Simulation summary

| Compound | Space group | Functional | Closest Ag–Ag contact distance [Å] | Shortest Ca–Ag distance [Å] | Shortest La–Ag distance [Å] |
|---|---|---|---|---|---|
| Ca2LaAg6 | P6/mmm | r2SCAN meta-GGA | 2.71 | 3.29 | 3.31 |